Within DFT-PBE, Fe2Rh2In2Pb3 (space group Fmmm) is found to have a calculated gap between filled and empty bands at the mesh's k-points, which can be wider than the band gap (0 if under 0.1 eV) of 0.00 eV.
γ-HMnO<sub>2</sub> (shear strain of +1.5% between the [100] and [010] directions) was studied in DFT-PBE, where its net moment equals 0.00 μB/atom.
PbGa<sub>2</sub>H<sub>2</sub> (space group P-3m1, trigonal) was studied in PW91, where its density of states within about 0.2 eV of the Fermi level equals 0.133 states/eV per atom.
In the lab, unstrained CdGa2Se4 (I-4) shows a smallest direct gap of 2.41 eV (direct, optical absorption). defect chalcopyrite CdGa<sub>2</sub>Se<sub>4</sub> (space group I-4, tetragonal) (under biaxial strain of -3% in the (001) plane) was studied in HSE06@PBE, where its calculated smallest direct gap equals 2.235 eV.
MgZnSe<sub>2</sub> (space group R3m, rhombohedral) was studied in PET-MAD-S 1.6 (machine-learned potential), where its shear modulus (Hill average) equals 22.43 GPa, its Young's modulus (Hill average) equals 58.93 GPa, its elastic constant C11 equals 88.16 GPa, its elastic constant C12 equals 36.64 GPa, its elastic constant C13 equals 31.79 GPa and its elastic constant C33 equals 98.19 GPa.
Within rSCAN, Cs<sub>3</sub>Cu<sub>8</sub>Se<sub>6</sub> (space group C2/m, monoclinic) (remark: doubtful) is found to have a density of states within about 0.4 eV of the Fermi level of 0.235 states/eV per atom.
Tc4Mn3B3 (space group Cmc21) was studied in DFT-PBE, where its energy of formation equals -0.25 eV/atom.
Within DFT-PBE, Si2CGe (space group R3m) is found to have an energy of formation of 0.34 eV/atom.
Within PBE0, GeSi<sub>3</sub> (space group P3m1, trigonal) is found to have a calculated band gap of 1.66 eV.
MgLa<sub>6</sub>Al (space group P4/mmm, tetragonal) (ε_[001] = +3%, uniaxial) was studied in r²SCAN+D3(BJ)-ATM, where its density of states within about 0.2 eV of the Fermi level equals 1.280 states/eV per atom, its energy relative to the unstrained cell equals 3.596 meV/atom and its uniaxial stress, positive in tension equals 1.221 GPa.
K<sub>2</sub>SnCl<sub>6</sub> (space group Fm-3m, cubic) (at a pressure of 1 GPa) was studied in DFT-PBE, where its calculated smallest direct gap equals 2.176 eV.
Cd<sub>5</sub>S<sub>4</sub>Se (space group C2/m, monoclinic) was studied in DFT (r2SCAN), where its calculated band gap equals 0.37 eV.
ZrHf<sub>3</sub>O<sub>8</sub> (space group Immm, orthorhombic) was studied in SevenNet-0 (machine-learned potential), where its volume equals 12.9 Å³/atom.
Within WC, CsCl-type AuCd ((110) in-plane biaxial strain of +1%, no out-of-plane cell relaxation) is found to have a density of states within about 0.2 eV of the Fermi level of 0.252 states/eV per atom and a mean Fermi velocity of 14.98 10⁵ m/s.
Within PBE+D3(BJ), WNbS2Se2 (space group P-6m2) is found to have an energy of formation of -0.85 eV/atom.
Li<sub>2</sub>SnN<sub>2</sub> (space group P-3m1, trigonal) was studied in DFT-PBEsol, where its static permittivity equals 17.0.